Task: estimate the ωB97M-V/C-PCM//B3LYP-D4 result for the oxidation by HO2⁻(aq) of the Si-C bond of the Si(OSiH3)2(OH)-CH3 cluster, a model of low-k organosilicate (with 3 extra water molecules treated explicitly, 1 mol L⁻¹ etchant, oxidation via a multistep mechanism) (remark: this method missed its lab check; the change with temperature is unreliable; probably too high, as this functional overestimates saddles with a long O-O bond).
Answer: log10 k (Eyring, per bond, k in s⁻¹, 80 °C, 1 M etchant) -6.0

Q: What does PBEsol give for grain-boundary diffusion of Sb along the (10-11)[1-210] symmetric tilt boundary of hcp Ru (remark: the same calculation in r2SCAN missed its lab check)?
A: The migration energy of the Sb–vacancy pair on Ru sites along [1-210] is 2.22 eV and the migration energy of the Sb–vacancy pair on Ru sites along [10-1-2] is 2.96 eV.

Task: estimate the HSE06 on r2SCAN geometries result for the recoil ejection of AlF(OH) from the surface of OH-terminated a-Al2O3, reconstructed, then dosed with HF at 0.9 nm⁻² (center-of-mass impulse on AlF(OH) along the outward normal, with its Al atom 2.05 Å below the highest atom and 2 Al-O bonds to the substrate, cell area 1.11 nm², T = 0 K) (remark: not checked against measurements; a learned potential made the glass).
Answer: energy cost of removing a neutral AlF(OH) group with both fragment and surface held rigid 8.61 eV

Q: What does r2SCAN give for an O atom (bonded to 3 In; 2.83 Å from the defect) at an O vacancy (charge +2; the missing O was bonded to 1 In and 2 Ga; nearest metals In at 2.2 Å, Ga at 2.4 Å, Ga at 2.8 Å, In at 2.9 Å and In at 3.4 Å) in amorphous oxide of In and Ga in the atomic ratio 1:1 (remark: not checked against measurements; a learned potential made the glass; includes a lasting rearrangement of the glass; without the cell's charged background, about 0.2 eV higher per unit of positive charge; with the core hole its sign may differ)?
A: The initial-state O 1s core-level binding energy shift relative to the O average in the defect-free film is -0.14 eV and the initial-state contribution to the O 1s binding energy shift, referenced to the same atom with no defect present is 0.29 eV.

Q: What does PBE0-D3(BJ)/SMD//B3LYP-D4 give for the cleavage of the Si–O bond by HF in water for the SiF3-OSiH3 cluster model of SiO2 (explicit solvation by 4 further H2O, 1 mol dm⁻³ etchant, by an associative mechanism) (remark: this method missed its lab check; the change with temperature is unreliable)?
A: The log10 k (Eyring, per bond, k in s⁻¹, 80 °C, 1 M etchant) is 7.3.

Task: estimate the HSE06 result for a Si vacancy near the interface of a HfO2/SiO2 stack on Si(001) (at a depth of 7.2 Å in the Si from interface 1, between its upper (001) surface and SiO2, site bound to 4 Si) (remark: one site in one model; a nearby site is lower; a lower state of another sort isn't counted; this method missed its lab check).
Answer: vertical transition level relative to the Si valence band maximum, q = +1 → 0 0.43 eV, reorganisation energy released in charge state 0 after vertical charge transition from +1 0.20 eV and 1D configuration coordinate offset ΔQ, charge states +1/0 6.3 amu^½ Å

Task: estimate the optB86b-vdW on r2SCAN geometries result for vacancy-mediated migration of antimony in titanium monosilicide (Pnma) (on the Si site, paired with a V_Si, axes b < c < a) (remark: the same calculation in r2SCAN missed its lab check).
Answer: Q at fixed vacancy concentration 2.79 eV

Q: What does r2SCAN+rVV10 + spin-orbit coupling give for vanadium on Mo's site in free-standing monolayer MoSi2N4 (remark: such values missed their lab check)?
A: The ε(0/-) − Ev is 0.52 eV, the Ec − ε(0/-) is 1.38 eV and the (0/-1) transition level referenced to vacuum is -4.95 eV.

Q: What does RPBE-D3(0) on r2SCAN+rVV10 geometries give for one HF molecule on free-standing graphene with a four-atom hole (one C and its three neighbours) (remark: r2SCAN+rVV10 missed its lab check on the few such cases measured)?
A: The energy of physisorption (negative if energetically favourable) is -0.166 eV.

Task: estimate the optB88-vdW//rev-vdW-DF2 result for an adlayer of vtms on Al/Cu-terminated θ-CuAl2(101) (1.41 nm² cell, vtms: vinyltrimethylsilane, SiC5H12) (remark: not checked against measurements).
Answer: average binding energy per adsorbate at 0.7 per nm², with negative meaning bound -0.98 eV, average binding energy per adsorbate at 1.4 per nm², with negative meaning bound -0.96 eV, average binding energy per adsorbate at 2.1 per nm², with negative meaning bound -1.01 eV and average binding energy per adsorbate at 2.8 per nm², with negative meaning bound -1.00 eV

Q: What does r2SCAN+rVV10 give for the initially bare NiSi(010) surface (Pnma, shortest axis b) at an adsorbed O coverage of 10.6 nm⁻² (simulation cell with a 1.13 nm² cross-section parallel to the surface) (remark: a rebuilt layer, which a real surface needn't reach; the starting surface has a lower form)?
A: The q_O from Bader charge analysis, averaged over added O with 2 Si in the first coordination shell is -1.66 e and the ⟨d(O–Si)⟩ for added O bonded to 2 Si is 1.636 Å.

Task: estimate the r2SCAN with semicore states result for an O atom (bonded to 3 Ga at 1.83 to 2.07 Å) in amorphous oxide of Ga and Zn in the atomic ratio 5:1 (pristine structure from quench run 5) (remark: such values missed their lab check; a learned potential made the glass).
Answer: NQCC C_Q for ¹⁷O 5.65 MHz

Task: estimate the DD-PBE0 on HSE06 geometries result for a defect pair of substitutional carbon on the silicon site and substitutional titanium on the silicon site in β-silicon nitride (charge -3, spin 1/2, about C1 symmetry, nucleus: Si with 4 N at 1.67 to 1.76 Å, 3.03 Å from the atom with the most spin) (remark: the isotropic part lacks core polarization).
Answer: ²⁹Si isotropic hf coupling (Axx + Ayy + Azz)/3 -24.9 MHz and ²⁹Si anisotropic hyperfine parameter b (with A∥ = a + 2b) -0.80 MHz

Q: What does r2SCAN give for a Ga atom (bonded to 4 O; to 5 O without the defect; 2.47 Å from the defect) at an O vacancy holding one H (charge -1; as H on metal; the missing O was bonded to 3 Ga; nearest metals Ga at 1.9 Å, Ga at 2.2 Å, Ga at 2.5 Å, Ga at 2.5 Å and Ga at 2.9 Å) in amorphous In-Ga oxide (In:Ga = 1:2) (remark: such values missed their lab check; a learned potential made the glass; metals trap two of the electrons, and in HSE06 such forms are almost never as stable as charge +1; includes a lasting rearrangement of the glass)?
A: The C_Q (e²qQ/h) of ⁷¹Ga is 29.4 MHz and the electric field gradient asymmetry parameter is 0.47.

Task: estimate the r2SCAN ΔSCF on r2SCAN+rVV10 geometries result for an O atom (in Cl2MoO2; bonded to Mo, and to 2 Si of the surface) of reacted MoO2Cl2 (split into Cl2MoO (on O) and O (on Si)) on OH–Si(111) with 100% coverage of the atop sites (θ = 0.87 nm⁻²) (remark: not checked against measurements; an idealized termination; other products may be lower).
Answer: O 1s core-electron binding energy shift (ΔCEBE) relative to O bound to Mo in an isolated MoO2Cl2 molecule -2.31 eV, initial-state contribution to the O 1s core-level shift relative to O bonded to Mo in gas-phase MoO2Cl2 -0.98 eV and electronic relaxation part of the oxygen 1s XPS shift, referenced to O attached to Mo in MoO2Cl2 vapour -1.33 eV

Task: estimate the r2SCAN+rVV10 result for the band of the skeletal bend at Hf bonded to three N and S (mixed with the skeletal bend at N bonded to two C and Hf; torsion of CH3 bonded to N; one mode per cell) at the reacting site after the step S-H* + Hf(NMe2)4 → S-Hf(NMe2)3* + HNMe2 on 2×1-reconstructed (100) face of germanium with each row consisting of identically oriented SH–Ge–Ge–H dimers (cell covering 1.3 square nanometres) (remark: not checked against measurements; the product may have lower forms).
Answer: IR intensity per cell from the dynamic dipole normal to the surface 17 km/mol

Task: estimate the harmonic transition-state theory on rev-vdW-DF2 result for the reaction MoOCl4* → MoOCl3* + Cl* on Mo(321) precovered with 16.2 B per nm² (1.11 nm² cell) (remark: this method missed its lab check on clean surfaces' barriers; the search may have missed a lower arrangement of the layer; may be too fast, as any rise to the separated fragments isn't counted).
Answer: log10 of the reactive sticking probability at 300 °C 0.0

Task: estimate the r2SCAN+rVV10 result for the reaction O-Co(C5H5)* + H2S → O-Co(SH)* + CpH (co-reactant's ligand exchange; following O-H* + CoCp2 → O-Co(C5H5)* + CpH; the grafted Co is bonded to one O and one OH of the surface) on α-cristobalite SiO2(101) with 4.9 single Si-OH groups per nm² (cell cross-section 1.63 nm² parallel to the surface) (remark: this method missed its lab check on barriers; a higher saddle may lie on the way; a spin crossing wasn't calculated; the reference surface isn't in its lowest form).
Answer: Ea (relative to the adsorbed state) 0.62 eV, barrier for the back reaction of the adsorbed products 0.43 eV and overall kinetic barrier for reaction and desorption (largest cumulative climb between any state and a later one) 1.23 eV

Task: estimate the PBEsol result for a 3-atom Bi cluster on bare RuAl(110) (lowest heaped or upright form) (remark: the heaped form may be barely stable, or a saddle).
Answer: shortest intracluster Bi–Bi distance 2.90 Å, shortest distance to a surface Ru atom 2.61 Å, total Bader charge of the cluster 0.25 e, net spin magnetization of the cluster by Hirshfeld partitioning 0.0 μ_B and metal–support adhesion energy of the whole cluster, with the free cluster held in its adsorbed shape (positive if bound) 4.92 eV

Q: What does ωB97M-V//ωB97X-D3(BJ) give for the gas-phase reaction ScBr3 + CH3OH → Sc(CH3O)Br2 + HBr (remark: this method missed its lab check on transition metals' reaction enthalpies)?
A: The ΔrG(100 °C, 1 bar) is 6.4 kJ mol⁻¹, the ΔrG(200 °C, 1 bar) is 6.9 kJ mol⁻¹, the ΔrG(300 °C, 1 bar) is 7.4 kJ mol⁻¹ and the ΔrG(400 °C, 1 bar) is 7.8 kJ mol⁻¹.

Task: estimate the RPBE at r2SCAN's lattice result for a defect pair of substitutional aluminum on the yttrium site and a native oxygen interstitial in bixbyite yttria (charge 0, C1 symmetry, local vibrational mode: the highest of 2, mainly a stretch of O-O) (remark: its lab check passed, but had no case like this).
Answer: vibrational frequency in the harmonic approximation 828 cm-1

Q: What does RPBE//rev-vdW-DF2 give for conversion of Pt(acac)* and O* into Pt(CH3C(O)CHC(CH2)O)* and OH* on an Pt(111) slab (acac: acetylacetonate) (remark: the barrier may be too low, as DFT didn't follow the whole path)?
A: The energy barrier measured from the isolated adsorbed reactants is 1.73 eV.

Q: What does r2SCAN+rVV10 give for the short-circuited Ru(0001)/Pca2_1-HfO2(111)/Ru(0001) heterostructure (6 cation planes thick, hcp Ru strained to fit the film, abrupt single-domain model, polarization counted from cubic fluorite, with 1 O added for each outermost cation at its top interface, polarized away from the top interface, planes counted from the interface that the polarization points away from) (remark: not checked against measurements)?
A: The LDOS at EF (cation plane 1) is 0.0077 per eV per cation, the LDOS at EF (cation plane 2) is 0.00040 per eV per cation, the LDOS at EF (cation plane 3) is 2.9e-05 per eV per cation, the LDOS at EF (cation plane 4) is 0.00026 per eV per cation, the LDOS at EF (cation plane 5) is 0.0050 per eV per cation and the LDOS at EF (cation plane 6) is 0.11 per eV per cation.

Task: estimate the PBEsol result for the band of the bend of OH bonded to Ga and In (the lower in wavenumber of 2 such; one mode per cell) at the reacting site before the step O-H* + O-SiMe2(NMe2)* → (O)2SiMe2* + HNMe2 (earlier: SiMe2(NMe2)2 binds at O-H and loses NMe2 as HNMe2) on amorphous InGaZnO4 surface carrying 6.9 × 10¹⁴ OH/cm² (cell covering 1.2 square nanometres) (remark: not checked against measurements; one small patch, and a learned potential made the glass; rough, from few k-points).
Answer: in-plane infrared intensity Ix + Iy per cell 2.6 km/mol

Task: estimate the HSE06 on r2SCAN geometries result for an O atom (neighbours Zn at 1.92 Å (which has 5 O), In at 2.08 Å (5 O), In at 2.33 Å (6 O), In at 2.34 Å (3 O); 3.54 Å from the defect) at an O vacancy with one H 2.1 Å away (charge -1; as H on metal; the missing O was bonded to 3 In and 1 Zn; the metals nearest to the vacant site are In at 1.6 Å, In at 1.8 Å, Zn at 2.4 Å, In at 2.8 Å and In at 3.5 Å) in non-crystalline In–Ga–Zn oxide with [In]:[Ga]:[Zn] = 10:1:1 (remark: such values missed their lab check; a learned potential made the glass; it may ionize in a larger cell; metals trap two of the electrons, and in HSE06 such forms are almost never as stable as charge +1).
Answer: NQCC C_Q for ¹⁷O 2.12 MHz and electric field gradient asymmetry parameter 0.34

Task: estimate the PBEsol result for interstitial cobalt (Co_i) diffusion in monoclinic zirconium dioxide (P2_1/c) (path: the lowest for long-range travel along one line, charge +2) (remark: a change of spin could lower the barrier; a rival form or path lies close; the supercell may bias an open shell's anisotropy; not checked against measurements).
Answer: minimum eigenvalue of ΔPij = Pij(saddle) − ⟨Pij(ground state)⟩, averaged over orientations, P being the elastic dipole tensor (positive for expansion) 2.9 eV, ΔP2 (ΔP1 ≤ ΔP2 ≤ ΔP3), principal values of the saddle-point elastic dipole minus the orientation-averaged ground-state dipole, positive = expansive 4.4 eV and highest principal value of the activation elastic dipole tensor (saddle point minus orientation-averaged ground state, positive for expansion) 14.0 eV

Task: estimate the HSE06 ΔSCF on r2SCAN+rVV10 geometries result for a surface Zn atom (bonded to 3 O, and to N of the adsorbate; 1.2 Å below the adsorbate-free surface's top heavy atom) beside intact adsorbed NH3 on hydroxylated wurtzite ZnO(0001), with 5.6 bridging OH per nm² (coverage 0.92 per nm²) (remark: the slab has an unscreened polarization field; the slab's own field lowers the top's lines by roughly 0.2 eV against the substrate's; a bond of the surface opens).
Answer: Zn 2p3/2 binding energy shift relative to the substrate peak 0.50 eV

Q: What does PBEsol give for polar orthorhombic (Pca21) HfO2 with In on 6.25% of the cation sites and compensating vacancies on 1.56% of the O sites ((111) film at +2% biaxial strain, one quasi-random Hf30In2O63 cell, uniform polarization reversal with oxygen crossing the cation planes, through Pbcm) (remark: not checked against measurements)?
A: The activation barrier for ferroelectric switching is 195.6 meV per formula unit, the total energy change on polarization reversal with the dopant configuration frozen is 13.0 meV per formula unit and the switched charge density along c divided by two (Ps) is 71.0 μC/cm².

Task: estimate the LAK on r2SCAN geometries result for a Ga atom (bonded to 4 O; to 5 O without the defect; 2.20 Å from the defect) at an O vacancy holding one H (charge -1; as H on metal; the missing O was bonded to 3 Ga; nearest metals Ga at 2.0 Å, Ga at 2.2 Å, Ga at 2.2 Å, Ga at 3.4 Å and In at 3.5 Å) in amorphous oxide of In and Ga in the atomic ratio 1:5 (remark: such values missed their lab check; a learned potential made the glass; it may ionize in a larger cell; metals trap two of the electrons, and in HSE06 such forms are almost never as stable as charge +1; the sign means little, as η is near 1).
Answer: C_Q (e²qQ/h) of ⁷¹Ga 21.9 MHz

Task: estimate the optB88-vdW on rev-vdW-DF2 geometries result for an ordered monolayer of the carboxylic acid C12H24O3 (R-COOH → RCOO* + H*, R = 11-hydroxyundecyl, H* on a surface anion) on bare rutile SnO2(110) (remark: not checked against measurements; sensitive to the slab's thickness; a small difference, which magnifies errors; at one density or more, not every molecule is bonded to the surface; at one density or more, protons moved, so the layer isn't quite the equation's product).
Answer: ΔE_rxn per additional molecule for a coverage change from 3.11 to 4.66 nm⁻² (exothermic if negative) -2.4 eV

Q: What does PBEsol on HSE06 geometries give for a defect pair of substitutional yttrium on the lanthanum site and an oxygen-site vacancy in hexagonal lanthana (charge +1, spin 1/2, on the O site with 6 La at a mean 2.73 Å, about Cs symmetry, nucleus: La with 7 O at 2.35 to 2.75 Å, 3.82 Å from the atom with the most spin)?
A: The Voronoi spin population of the atom is 0.001 electrons.

Q: What does PBEsol give for interstitial Co in zinc-blende BP (F-43m) (charge +1, 2 unpaired electrons) (remark: from a small supercell, whose images affect the defect strongly)?
A: The isotropic on-site force constant of Co is 11.5 eV/Å².